Computed values

We ran DFT-r2SCAN on Zr₃HfC₂ (space group P-3m1, #164) and found that its lattice constant a is 6.632 Å and its lattice constant c is 5.417 Å.
When a neutral P antisite on the Cu site in Cu₄YP₂ (space group P4₂/mnm, #136) (28-site supercell, all Δμ = 0 relative to the elemental phases) is calculated with N12 (remark: doubtful: it includes the strain energy of another functional's geometry), the formation energy is 1.48 eV.
We ran DFT-HSE06 on the (1 0 0) surface plane of SnY₅Se₄ (space group I4/m, #87) (t_film = 4.6 Å) (remark: doubtful) and found that its density of states within about 0.2 eV of the Fermi level is 0.297 states/eV per atom.
We ran DFT-PBEsol on Ba on the Ac site in AcNa₂RbI₆ (space group R3, #146) (1 out of 4) and found that its net spin moment of the cell is 1 μB and its largest spin moment on one atom is 0.167 μB.
We ran DFT-HSE06 on the (010) surface of SrLaCuSe3 (space group P21/m) (8.2 Å film) and found that its surface energy is 0.64 J/m2.
We ran DFT-r2SCAN on a neutral vacancy on the Au sublattice (site 1 of 3) in Au₆La (space group C2/c, #15) (28 atoms/cell) and found that its density of states within about 0.4 eV of the Fermi level is 0.360 states/eV per atom.
When Mo₃WP₆As₂ (space group Cm, #8) is calculated with HSE12s, the volume is 14.9 Å³/atom.
When a neutral vacancy on the O sublattice (2-fold site) in Hf₂BiNaO₆ (space group C2/m, #12) (30 atoms/cell) is calculated with DFT-r2SCAN, the calculated widest gap near the Fermi level is 1.573 eV and the calculated gap between filled and empty levels is 1.573 eV.